Calculated properties

(101) face of alpha-cristobalite SiO2 carrying 4.9 hydroxyls per square nanometre as single silanols, adsorbed product of the step O-SiMe2(NMe2)* + N2O → O-SiMe(NMe2)(OMe)* + N2 (earlier: SiMe2(NMe2)2 binds at O-H and loses NMe2 as HNMe2), adsorbed at a surface density of 0.61 × 10¹⁴ per cm² | r2SCAN on r2SCAN+rVV10 geometries (remark: the product may have lower forms) | shift of the vacuum level by the adsorbate (relative to the adsorbate-free surface) -0.73 eV
clean α-Al2O3(0001) surface, intact adsorbed benzene, adsorbed at a surface density of 0.73 × 10¹⁴ per cm² | r2SCAN on r2SCAN+rVV10 geometries | shift of the vacuum level by the adsorbate (relative to the adsorbate-free surface) -0.41 eV
Si(100)-(2×1):H,OH with one of each on every dimer and all OH along the same edge of the row, reacted Si2H6 (split into SiH3 (on Si) and H4OSi (with OH from the slab, with no bond to the surface)), adsorbed at a surface density of 0.85 × 10¹⁴ per cm² | r2SCAN on r2SCAN+rVV10 geometries (remark: other products may be lower) | shift of the vacuum level by the adsorbate (relative to the adsorbate-free surface) 0.14 eV
pristine (-111) facet of m-HfO2, intact adsorbed aniline, adsorbed at a surface density of 0.76 × 10¹⁴ per cm² | r2SCAN on r2SCAN+rVV10 geometries | shift of the vacuum level by the adsorbate (relative to the adsorbate-free surface) -0.69 eV
bare (0001) β-Si3N4, intact adsorbed H2S, adsorbed at a surface density of 0.67 × 10¹⁴ per cm² | r2SCAN on r2SCAN+rVV10 geometries (remark: the surface is metastable, as it has a lower form; at best metastable, as a reacted form is lower) | shift of the vacuum level by the adsorbate (relative to the adsorbate-free surface) -0.69 eV
a-InGaZnO4 functionalized with OH at 6.9 groups/nm², intact adsorbed SiH(NMe2)3, adsorbed at a surface density of 0.86 × 10¹⁴ per cm² | r2SCAN on r2SCAN+rVV10 geometries (remark: one small patch, and a learned potential made the glass; the surface is metastable, as it has a lower form; at best metastable, as a reacted form is lower) | shift of the vacuum level by the adsorbate (relative to the adsorbate-free surface) -0.43 eV
hydroxylated monoclinic ZrO2(-111), with 4.5 bridging OH per nm², reacted SiH2Cl2 (split into SiH2 (on O) and 2 × Cl (on Zr)), coverage 0.75 per nm² | r2SCAN on r2SCAN+rVV10 geometries (remark: other products may be lower) | shift of the vacuum level by the adsorbate (relative to the adsorbate-free surface) 0.64 eV